Computed values

We ran r2SCAN on Ba6SnNb4O18 (space group R-3m) and found that its centre of the most intense infrared absorption band is 228 cm^-1, its intensity of the strongest IR band is 6936 km/mol, its total IR intensity is 34417 km/mol and its highest polar LO phonon frequency is 853 cm^-1.
We ran r2SCAN with spin–orbit coupling on CuIn3P2Te2 (space group P-4m2) (remark: The undoped crystal's own electrons and holes change the coefficient by 10 μV/K or more up to 10¹⁹ per cm³ at 600 K and up to 10¹⁹ at 900 K, and the second set's often at heavier doping and lower temperature too. Those values, of which some even have their sign reversed, hang on the gap, and on giving electrons and holes the same relaxation time. r2SCAN usually makes a gap too narrow. HSE06 gives these bands a gap of 0.66 eV) and found that its undoped Seebeck coefficient at 300 K is -282 μV K⁻¹, its undoped Seebeck coefficient at 600 K is -163 μV K⁻¹ and its undoped Seebeck coefficient at 900 K is -131 μV K⁻¹.
We ran r2SCAN on Ca3GeN (space group Pm-3m) and found that its scattering efficiency of the strongest Raman line is 0 ×10⁻⁹ per cm per sr and its Raman efficiency summed over all modes is 0 ×10⁻⁹ per cm per sr.
When CoPt (space group Pmma) is calculated with PBEsol, the electrical resistivity along the a axis at 300 K is 5.5 μΩ-cm, the ρb(300 K) is 5.4 μΩ-cm and the ρc(300 K) is 5.0 μΩ-cm. As measured, CoPt (P4/mmm) has a resistivity of 28 μΩ cm (equiatomic permanent-magnet alloy). As measured, CoPt (ordered face-centred tetragonal, P4/mmm) has a resistivity of 27 μΩ cm (slowly cooled, 23 wt% Co, approximate value).
We ran r2SCAN on Sr2TaN3 (space group C2/c) and found that its mean linear CTE at 300 K is 9.9 10⁻⁶/K, its mean coefficient of linear thermal expansion from 300 to 1000 K is 10.7 10⁻⁶/K, its fully quasi-harmonic thermal expansion coefficient at 300 K is 10.5 10⁻⁶/K, its Grüneisen parameter γ at 300 K is 1.14, its thermal pressure coefficient γV at 300 K is 2.2 MPa/K and its relative volume increase due to zero-point motion is 0.51 % of volume.
We ran r2SCAN+U on chromium oxide trifluoride (CrOF3) (space group P4_1) and found that its specific heat at constant volume at 298 K is 0.762 J g⁻¹ K⁻¹.
We ran r2SCAN on Sc5As4Se (space group Immm) and found that its transition temperature Tc calculated with μ* set to 0.10 is 0.00 K and its transition temperature Tc calculated with μ* set to 0.16 is 0.00 K.
When Ca6Sn2Ge (space group P-62m) (at 600 kelvin) is calculated with r2SCAN, the median free path ℓ of the phonons that carry heat is 8.3 nm, the κ-weighted median phonon speed is 2.5 km s⁻¹ and the median relaxation time of heat-carrying phonons is 2.7 ps.
When La2Ru3RhSi4 (space group P-4m2) is calculated with r2SCAN, the transition temperature Tc calculated with μ* set to 0.10 is 0.00 K and the transition temperature Tc calculated with μ* set to 0.16 is 0.00 K.
We ran r2SCAN with spin–orbit coupling on hole carriers in Tl3ScF6 (space group Fm-3m) and found that its peak τ-scaled power factor σS²/τ at 300 K is 18 ×10¹⁰ W/(m K² s), its peak τ-scaled power factor σS²/τ at 600 K is 31 ×10¹⁰ W/(m K² s) and its peak τ-scaled power factor σS²/τ at 900 K is 33 ×10¹⁰ W/(m K² s).
When ordered Sr0.5Ca0.5Te2 (space group P4/nbm) (at 300 kelvin) is calculated with r2SCAN+rVV10, the lattice thermal conductivity is 1.8 W/m-K, the kL (no isotope scattering) is 1.8 W/m-K, the κph with boundary scattering for 100 nm grains is 1.3 W/m-K, the phonon thermal diffusivity is 1.4 mm²/s, the volumetric heat capacity at constant volume is 1.24 MJ/(m³ K) and the heat-capacity-weighted mean anharmonic linewidth relative to frequency (%) is 2.3.
We ran r2SCAN on gallium niobate (GaNbO4) (space group C2/m) (at 600 kelvin) and found that its wavenumber below which vibrational modes carry 50% of the heat current is 72 cm^-1 and its wavenumber below which vibrational modes carry 90% of the heat current is 337 cm^-1.
When Ba2Ho(BO3)2Cl (space group P2_1/m) is calculated with r2SCAN (remark: without LO-TO splitting), the highest phonon wavenumber at q = 0 (without LO–TO splitting) is 1348 cm^-1.
We ran r2SCAN+rVV10 and HSE06 on Ag(O2)2F (space group C2/m) and found that its static dielectric constant ε0 is 4.0.
We ran r2SCAN with spin–orbit coupling on hole carriers in Ag2BO2F (space group Cmcm) and found that its Seebeck coefficient at 600 K and a carrier concentration of 1e+18 cm⁻³ is 743 μV K⁻¹, its Seebeck coefficient at 600 K and a carrier concentration of 1e+19 cm⁻³ is 545 μV K⁻¹, its Seebeck coefficient at 600 K and a carrier concentration of 1e+20 cm⁻³ is 346 μV K⁻¹ and its Seebeck coefficient at 600 K and a carrier concentration of 1e+21 cm⁻³ is 148 μV K⁻¹.
We ran r2SCAN+rVV10 on Er2MgSe4 (space group Fd-3m) and found that its √⟨u²⟩ per Cartesian component for Er at 0 K is 0.036 Å, its √⟨u²⟩ per Cartesian component for Mg at 0 K is 0.059 Å and its √⟨u²⟩ per Cartesian component for Se at 0 K is 0.043 Å.
We ran r2SCAN on Li2O (space group Fm-3m) and found that its phonon contribution to the Helmholtz free energy (T = 50 K) is 83 meV per atom, its phonon contribution to the Helmholtz free energy (T = 100 K) is 83 meV per atom, its phonon contribution to the Helmholtz free energy (T = 200 K) is 79 meV per atom, its phonon contribution to the Helmholtz free energy (T = 298 K) is 70 meV per atom, its phonon contribution to the Helmholtz free energy (T = 600 K) is 9 meV per atom and its phonon contribution to the Helmholtz free energy (T = 1000 K) is -125 meV per atom.
When holes in Ba2CuScO4 (space group P4/mmm) is calculated with HSE06 with spin–orbit coupling, the peak τ-scaled power factor σS²/τ at 300 K is 30 ×10¹⁰ W/(m K² s), the peak τ-scaled power factor σS²/τ at 600 K is 42 ×10¹⁰ W/(m K² s) and the peak τ-scaled power factor σS²/τ at 900 K is 44 ×10¹⁰ W/(m K² s).
We ran r2SCAN on TaRu3 (space group I4/mmm) and found that its superconducting pairing gap is 0.89 meV, its relative width of the superconducting gap distribution is 58 %, its London penetration depth λL is 43 nm, its superconducting coherence length is 63 nm, its phonon-enhanced Sommerfeld coefficient is 16 mJ/(K² mol of formula units) and its N(EF) for both spins is 0.96 per eV per atom.
When EuCrTeO6 (space group P-31c) (at 300 kelvin) is calculated with r2SCAN, the a-axis lattice thermal conductivity of a single 100 nm grain is 6.4 W/m-K, the lattice contribution to the thermal conductivity along b within one grain of size 100 nm is 6.4 W/m-K and the c-axis lattice thermal conductivity of a single 100 nm grain is 4.8 W/m-K.
When CaVF4 (space group C2/c) (at 300 kelvin) is calculated with r2SCAN+U, the median free path ℓ of the phonons that carry heat is 8.9 nm, the κ-weighted median phonon speed is 3.1 km s⁻¹ and the median relaxation time of heat-carrying phonons is 2.9 ps.
We ran r2SCAN on YMgInS4 (space group Imma) (at 600 kelvin) and found that its phonon frequency at 50% of cumulative κ_lat (grain size 100 nm) is 53 cm^-1 and its phonon frequency at 90% of cumulative κ_lat (grain size 100 nm) is 143 cm^-1.
We ran r2SCAN on B20 osmium monosilicide and found that its maximum longitudinal piezoelectric stress coefficient is 1.51 C/m2, its largest longitudinal piezoelectric charge coefficient is 4.5 pC/N, its max. piezo charge constant d (shear mode) is 7.9 pC/N, its hydrostatic charge coefficient dh (absolute value) is 0.0 pC/N, its maximum longitudinal piezoelectric voltage coefficient is 15.0 mV m/N and its largest squared thickness coupling factor is 1.7 %.
When C11b FeAl2 is calculated with r2SCAN, the √⟨u²⟩ per Cartesian component for Fe at 298 K is 0.059 Å and the √⟨u²⟩ per Cartesian component for Al at 298 K is 0.068 Å.